Calculated properties

Compound & Case & Theory & Remark & Anion relaxation energy (E$_{relaxed}$ − E$_{neutral}$ geometry) [eV] \\
\hline
gaseous TiMe3 & name: trimethyltitanium & ωB97M-V//ωB97X-D3(BJ) & a ground state's spin is unsure & -0.27 \\
gaseous MnMe2 & name: dimethylmanganese & ωB97M-V//ωB97X-D3(BJ) & - & 0.00 \\
gaseous WCl5(NHMe) & name: pentachloro(methylamido)tungsten & ωB97M-V//ωB97X-D3(BJ) & - & -0.27 \\
gaseous Zn(NEt2) & name: (diethylamido)zinc & ωB97M-V//ωB97X-D3(BJ) & - & -0.23 \\